Calculated properties

formula  space group  system  functional  remark  N↑ − N↓ in the atom's Voronoi cell [electrons]
diamond cubic Si  Fd-3m  Zn on Si's site next to Zn on Si's site, charge -1, spin 1/2, about C2h symmetry, nucleus: Si with 3 Si at 2.33 to 2.36 Å and 1 Zn at 2.38 Å, with the most spin, mean of 4 alike  DD-PBE0 on HSE06 geometries  probably depends on the cell's size  0.083